## α-cristobalite SiO2(101) with 4.9 single silanols per nm², band of the O-H stretch of OH bonded to Si (one mode per cell) at the reacting site before the step Y-O-H* + HfCl4 → Y-O-HfCl3* + HCl (earlier: YCp3 binds at O-H and loses Cp as CpH, then H2O replaces the grafted group's Cp with OH, releasing CpH (twice)), 1.6 nm² cell
r2SCAN+rVV10 results
remark: not checked against measurements; one OH had gained or lost an atom beforehand, which the equation doesn't show; noisy force constants
IIR per cell (E ⊥ surface): 8.1 km/mol